First-principles data

| formula | symmetry | case | theory | remark | result |
|---|---|---|---|---|---|
| β-ZrSi | Cmcm | - | GGA-PBEsol | without LO-TO splitting | top zone-centre optical mode 406 1/cm |
| Al5P4As | Imm2 | at a pressure of 2 GPa | r²SCAN | without LO-TO splitting | top zone-centre optical mode 464 1/cm |
| CdHgZn2Te2Se2 | Cm | - | LDA | doubtful: it includes the strain energy of another functional's geometry | formation enthalpy -0.35 eV/atom |
| Li2RbSbBr6 | R-3 | -0.8% isotropic strain within the (0001) plane | PET-MAD-S 1.6 (machine-learned potential) | without LO-TO splitting | top zone-centre optical mode 257 1/cm |
| ZnPt3CaSr | R3m | - | TM | doubtful: the cell isn't fully relaxed | V/N 18.8 A^3/atom |
| BeCu2Br4 | I-42m | - | PBEsol+D3(BJ) | - | CBM effective mass 0.23 mₑ |
| Au7Sn | Fm-3m | - | r²SCAN | - | formation enthalpy 0.01 eV/atom |
| LuBrI2 | P21/m | -1.5% biaxial strain in the (010) plane | HSE06+D3(BJ) | - | theoretical lowest direct band-gap energy E_dir 3.275 eV; ΔE vs. the undeformed cell 1.421 meV/atom; average in-plane stress (tensile positive) -0.460 GPa |
| ZnTaNb6 | I4/mmm | - | PET-OMat-S (machine-learned potential) | - | bulk modulus 154 GPa |
| F | P63/m | at a pressure of 4 GPa | evGW@r²SCAN | - | theoretical lowest direct band-gap energy E_dir 13.28 eV |
| InSc2N3 | P21/m | - | r²SCAN | - | θD from the mean sound velocity 688.5 K |
| ScZrY2P2 | Immm | - | r²SCAN | - | frequency of the lowest Γ-point optical mode (negative values denote imaginary frequencies) 124.4 1/cm |